Simulation summary

| formula | space group | theory | remark | result |
|---|---|---|---|---|
| P6<sub>3</sub>/mmc Tm(10-11)/Fm-3m Cs<sub>2</sub>GeF<sub>6</sub>(110) interface, lattice match 2 | - | r²SCAN+rVV10 | this method failed a lab check: work of separation | work of separation per unit area 1.94 J m⁻² |
| F-43m CdTe(100)/I4/mmm Ba<sub>2</sub>SnO<sub>4</sub>(001) heterojunction | - | r²SCAN+rVV10 with HSE06 band edges | - | valence-band offset (CdTe minus Ba<sub>2</sub>SnO<sub>4</sub>) 1.71 eV; conduction-band offset (CdTe minus Ba<sub>2</sub>SnO<sub>4</sub>) -1.43 eV |
| W(110) on top of bixbyite-type In<sub>2</sub>O<sub>3</sub>(110) | - | r²SCAN+rVV10 | - | interlayer distance at the interface 1.31 angstrom |
| Pca2<sub>1</sub> CoAsS(120)/Fm-3m Li<sub>2</sub>O(111) interface | - | r²SCAN+rVV10 | - | work of separation per unit area 0.410 J m⁻²; shortest interatomic distance across the interface 2.06 angstrom; interfacial dipole shift 1.65 eV |
| La2NBr | R-3m | r²SCAN+rVV10 | - | enthalpy of formation -1.73 eV per atom |
| Fm-3m Rh(100)/F-43m InP(100) interface | - | r²SCAN+rVV10 | - | shortest interatomic distance across the interface 2.27 angstrom; interfacial dipole shift 1.10 eV |
| Bi/Si(111) interface | - | r2SCAN | - | interface energy per unit area 0.483 J m⁻² |
| Pnma Ni<sub>2</sub>Si(100) on F-43m CuI(110) | - | r²SCAN+rVV10 with HSE06 band edges | this method failed a lab check: a barrier's change between two metals on one substrate | Schottky barrier Φ<sub>n</sub> 1.60 eV; Schottky barrier Φ<sub>p</sub> 0.952 eV |
| Fm-3m CsF(100)/R-3m Cs<sub>2</sub>O(10-14) interface, lattice match 2 | - | r²SCAN+rVV10 | - | work of separation per unit area 0.388 J m⁻²; shortest interatomic distance across the interface 2.99 angstrom; interfacial dipole shift 0.159 eV |
| Fm-3m LiH(100)/Fm-3m NiO(100) interface | - | r²SCAN+rVV10 | - | work of separation per unit area 2.31 J m⁻²; shortest interatomic distance across the interface 1.80 angstrom; interfacial dipole shift -1.57 eV |
| W(110) on top of Y<sub>2</sub>Si<sub>2</sub>O<sub>7</sub>(110) | - | r²SCAN+rVV10 with HSE06 band edges | - | Schottky barrier Φ<sub>n</sub> 1.94 eV |
| F-43m CuBr(100) on P21/c ZnAs2(100) | - | r²SCAN+rVV10 | - | work of separation per unit area 0.541 J m⁻²; shortest interatomic distance across the interface 2.31 angstrom; interfacial dipole shift 0.733 eV |